DFT results

[HSE06] Si-I, vanadium interstitial adjacent to an Au substitutional, charge 0, spin 1, about C3v symmetry, nucleus: Au with 4 Si at 2.34 to 2.44 Å and 1 V at 2.58 Å, part of the defect, 2.58 Å from the atom with the most spin (remark: transition-metal guests' couplings missed their lab check): principal ¹⁹⁷Au hyperfine value (smallest in size) = -16.0 MHz, principal ¹⁹⁷Au hyperfine value (middle in size) = -16.0 MHz, principal ¹⁹⁷Au hyperfine value (largest in size) = -22.3 MHz, core-polarization part of the isotropic ¹⁹⁷Au hyperfine coupling = -1.56 MHz